DFT results

crystal; space group; measured; method; remark; energy of formation [eV/atom]
TiSi3VC5; P3m1, #156; -; LDA; doubtful: it includes the strain energy of another functional's geometry; -0.08
AgBiS2; P4mm, #99; AgBiS2 (phase not stated): formation enthalpy -118.6 kJ/mol (298 K, EMF); PBEsol+D3(BJ); doubtful: it relaxed to a cell whose proportions differ from the given one's by over 8%; -0.31
Zr2Sn3S2Se8; P3m1; -; r²SCAN-L; doubtful: it includes the strain energy of another functional's geometry; -0.87
Hf2RhPd3; P4mm, #99; -; PET-MAD-S 1.6 (machine-learned potential); -; -0.80
Y4Pd3Pt; P4/mmm, #123; -; r2SCAN; -; -1.02
TaW3Cu2; Cmmm, #65; -; optPBE-vdW; -; 0.22
Rh7Ge; Pmm2, #25; -; AM05; doubtful: it includes the strain energy of another functional's geometry; -0.10
Fe3CoPtNi7; Pmmm, #47; -; PBEsol; -; -0.09
BiSbSe2Te; P3m1, #156; -; LDA; -; -0.26
NiPtCu6; P4/nmm; -; PBEsol; -; -0.06
SrCa3Rh2Ag2N2; Fmmm, #69; -; vdW-DF2; -; -0.81
WCo3Si5; I-4m2, #119; -; r²SCAN+rVV10; -; -0.33
ZrI2; R3m, #160; ZrI2 (phase not stated): formation enthalpy -259 kJ/mol (298 K); RPA@r²SCAN; -; -1.18
MoW3Te8; Cc, #9; -; r²SCAN+D3(BJ); -; -0.16
MoRu2RhAl2; P4mm, #99; -; r2SCAN; -; -0.59
TiW3S4Se4; P3m1, #156; -; HSE06+D3(BJ); doubtful: it includes the strain energy of another functional's geometry; -0.91